DFT results

Si on Zn's site in Zn4SeS3 in P-43m (an ordered alloy, in the growth that favours it most, with chemical potentials relative to the elements of 0 eV for Si and -0.83 eV for Zn) was studied in r2SCAN with HSE06 band edges (remark: not converged with the cell's size; not checked against measurements), where its E_f(q = -2, E_F = E_VBM) equals 9.28 eV.
Germanium substituting for aluminum in luzonite Ga0.75Al0.25As in P-43m (chemically ordered alloy, growth conditions giving the lowest formation energy, Δμ(Ge) = -0.05 eV, Δμ(Al) = -1.18 eV with respect to elemental Ge and Al) was studied in r2SCAN with HSE06 band edges (remark: not checked against measurements), where its E_f(q = +1, E_F = E_VBM) equals -0.50 eV, its E_f(q = 0, E_F = E_VBM) equals 1.12 eV, its E_f(q = -1, E_F = E_VBM) equals 2.98 eV and its midgap formation energy equals 0.34 eV.
Manganese substituting for lithium in rhombohedral LiNbO3 in R3c (optimal growth conditions for doping, Mn at -0.5 eV and Li at -1.75 eV on a chemical-potential scale where the pure elements are 0) was studied in r2SCAN with HSE06 band edges (remark: not checked against measurements), where its E_f(q = +5, E_F = E_VBM) equals -10.87 eV, its E_f(q = +4, E_F = E_VBM) equals -10.21 eV, its E_f(q = +3, E_F = E_VBM) equals -9.55 eV, its E_f(q = +2, E_F = E_VBM) equals -6.83 eV, its E_f(q = +1, E_F = E_VBM) equals -3.86 eV and its E_f(q = 0, E_F = E_VBM) equals 0.86 eV.
Within HSE, palladium substituting for germanium in alpha-quartz GeO2 (each chemical potential set to the energy per atom of the pure element) (remark: not converged with the cell's size; a hybrid suits this metal reservoir poorly; not checked against measurements) is found to have an E_f(q = +3, E_F = E_VBM) of 3.13 eV.
A tantalum interstitial in cristobalite-like GeSe2 in I-42d (optimal growth conditions for doping, Ta at -1.97 eV on a chemical-potential scale where the pure element is 0) was studied in r2SCAN+rVV10 with HSE06 band edges (remark: a lower state may be missing; not checked against measurements), where its E_f(q = +2, E_F = E_VBM) equals 1.24 eV, its E_f(q = +1, E_F = E_VBM) equals 2.23 eV, its E_f(q = 0, E_F = E_VBM) equals 3.42 eV, its E_f(q = -1, E_F = E_VBM) equals 5.15 eV, its E_f(q = -2, E_F = E_VBM) equals 6.82 eV and its E_f(q = -3, E_F = E_VBM) equals 8.93 eV.
Within r2SCAN with HSE06 band edges + a polaron self-interaction correction, potassium substituting for hafnium in ordered Hf0.5Zr0.5O2 in P21 (chemically ordered alloy, growth conditions giving the lowest formation energy, Δμ(K) = -2.19 eV, Δμ(Hf) = -9.21 eV with respect to elemental K and Hf) (remark: not checked against measurements) is found to have an E_f(q = -2, E_F = E_VBM) of 8.24 eV.
An oxygen interstitial in ordered Mg0.5Zn0.5Se in P-4m2 (ordered alloy, under the most favorable growth conditions for the defect, Δμ_O = -3.18 eV relative to the elemental phase) was studied in r2SCAN+rVV10 with HSE06 band edges (remark: a lower state may be missing; not checked against measurements), where its E_f(q = +2, E_F = E_VBM) equals 2.85 eV, its E_f(q = +1, E_F = E_VBM) equals 2.11 eV, its E_f(q = 0, E_F = E_VBM) equals 2.37 eV, its E_f(q = -2, E_F = E_VBM) equals 6.05 eV and its midgap formation energy equals 2.37 eV.
Within HSE, Ir on Ga's site in GaAl7N8 in Cm (an ordered alloy, with the pure elements as reservoirs) (remark: a hybrid suits this metal reservoir poorly; not checked against measurements) is found to have an E_f(q = -2, E_F = E_VBM) of 13.00 eV and an E_f(q = -3, E_F = E_VBM) of 18.00 eV.
Within r2SCAN with HSE06 band edges + a polaron self-interaction correction, erbium substituting for boron in c-BN (μ_Er = 0 eV and μ_B = 0 eV, referenced to the elements) (remark: not converged with the cell's size; the guest's 4f shell is frozen; not checked against measurements) is found to have an E_f(q = +1, E_F = E_VBM) of 8.78 eV.
Within r2SCAN+rVV10 with HSE06 band edges, a nickel interstitial in 2H-MoTe2 in P63/mmc (optimal growth conditions for doping, Ni at -0.07 eV on a chemical-potential scale where the pure element is 0) (remark: a lower state may be missing; not checked against measurements) is found to have an E_f(q = +1, E_F = E_VBM) of 0.53 eV, an E_f(q = 0, E_F = E_VBM) of 0.84 eV, an E_f(q = -1, E_F = E_VBM) of 2.12 eV, an E_f(q = -2, E_F = E_VBM) of 3.69 eV and a midgap formation energy of 0.84 eV.
Palladium substituting for molybdenum in 2H-MoSe2 (optimal growth conditions for doping, Pd at -0.55 eV and Mo at -1.84 eV on a chemical-potential scale where the pure elements are 0) was studied in r2SCAN+rVV10 with HSE06 band edges (remark: the defect may not keep this charge in a larger cell; not checked against measurements), where its E_f(q = -3, E_F = E_VBM) equals 6.41 eV.
Within r2SCAN with HSE06 band edges, Ca on C's site in 4H-SiC in P63mc (on the 2b site with 4 Si neighbours at a mean 1.88 Å, in the growth that favours it most, with chemical potentials relative to the elements of -0.63 eV for Ca and -0.03 eV for C) (remark: not converged with the cell's size; the defect may not keep this charge in a larger cell; an unsure finite-size correction; not checked against measurements) is found to have an E_f(q = +6, E_F = E_VBM) of 6.92 eV and an E_f(q = +5, E_F = E_VBM) of 6.26 eV.